DFT results

Calculations on beta-gold monoselenide (C2/m, no. 12) (temperature: 300, mass of: Se, mass: 197.0) with Boltzmann equation in r2SCAN+rVV10, with Se's mass set to 197 yield an average phonon linewidth-to-frequency ratio at room temperature from the r2SCAN Boltzmann transport equation with the mass of one element modified of 0.85 %, a wave-like tunneling fraction of the lattice thermal conductivity at room temperature from the Boltzmann transport equation in r2SCAN with the mass of one element altered of 0.36 %, a four-phonon contribution to the total scattering rate of heat-carrying phonons at room temperature with one element's mass modified (BTE, r2SCAN) of 12.0 % and a Λ50 at room temperature (phonon BTE, r2SCAN, mass of one element changed) of 46.2 nm. With r2SCAN, we obtain for orthorhombic HfNbAs (Pnma, no. 62) a ΔEf of -0.9 eV per atom. Calculations on chalcopyrite-type CuPN2 with HSE06 yield a calculated Eg (direct) of 3.72 eV, a density of 5.30 g/cm^3 and an energy above the convex hull of competing phases of -13 meV/atom. With HSE06, we obtain for monoclinic Ba3Ti3O8 (C2/m, no. 12) a calculated Eg (direct) of 0.93 eV, a density of 5.78 g/cm^3 and an energy above the convex hull of competing phases of 29 meV/atom. With r2SCAN, we obtain for rhombohedral Sc3TiO6 (R-3, no. 148) (remark: the magnetic order is undecided) a largest atomic magnetic moment of 0.67 μB, a μ_0M_s of 0.10 T and a min(E_non-FM) − EFM of 0.0 meV per magnetic atom. Calculations on AuSbS (Pca21) with perturbation theory (r2SCAN) yield a high-frequency dielectric constant used as input to AMSET of 14.1. With HSE06, we obtain for monoclinic Ca2NdNbO6 (Pc, no. 7) (remark: 4f levels left out) a calculated bandgap energy of 5.3 eV. With r2SCAN, we obtain for KH (Fm-3m) a net magnetic moment μ of 0.0 μB/atom. With r2SCAN+rVV10, harmonic, we obtain for Y4N3 (R-3m) a lowest phonon frequency at cell-doubling wave vectors from r2SCAN (negative values denote imaginary modes) of 27 1/cm, a highest optical phonon frequency at the Gamma point calculated with r2SCAN without LO/TO splitting of 495 1/cm, a r2SCAN frequency of the lowest optical mode at Γ (negative values denote imaginary frequencies) of 79 1/cm, an average phonon frequency ⟨ω⟩ calculated with r2SCAN of 276 1/cm, a phonon zero-point energy computed with the r2SCAN functional of 51.3 meV/atom and a r2SCAN ratio of the top to the bottom of the first phonon gap (1 if gapless) of 1.07. With Boltzmann equation in r2SCAN, we obtain for LaZnPO (P4/nmm) a relative coherence contribution to the lattice thermal conductivity at room temperature (BTE, r2SCAN) of 1.68 %, a max-to-min anisotropy ratio of the phonon thermal conductivity at room temperature from r²SCAN BTE calculations of 2.69, a lowest directional κL at room temperature (r2SCAN, phonon BTE) of 3.73 W/m·K, a mean relative phonon linewidth at room temperature (BTE, r2SCAN) of 2.05 % and a κl,avg at room temperature (r²SCAN) of 7.9 W/m·K. With r2SCAN, we obtain for orthorhombic Y2Ga3 (Cmcm, no. 63) a current spin polarisation (positive for majority spin) of 8 %, a minimum directional plasma frequency of 1.98 eV, a largest plasma energy ħω_p along any direction of 3.93 eV, a resistivity–mean free path product of 23.9 10⁻¹⁶ Ω m², a minimum ρλ over the transport axes of 15.0 10⁻¹⁶ Ω m² and a resistivity scaling figure of merit ρ0 × λ (worst axis) of 59.4 10⁻¹⁶ Ω m². Calculations on orthorhombic Mg3Au2Zn (131) (Cmmm, no. 65) with r2SCAN yield an E_vac − EF of 4.0 eV.